Simulation summary

Calculations on Ga at the C position (Ga$_{C}$) in 4H-SiC (4H polytype, hexagonal (h) C site, charge +1, 2 unpaired electrons) with GGA-PBEsol (remark: its small supercell probably lowers the symmetry; from a small supercell, whose images affect the defect strongly; sensitive to a small gap between the defect's levels) yield a Ga–Si stretching force constant for the nearest Si atom of 14.6 eV/Å², a bond-stretching force constant between gallium and each of its 2nd to 3rd closest silicon atoms of 10.2 eV/Å² and a k$_{stretch}$(Ga–Si) for the 4th nearest Si of 11.1 eV/Å².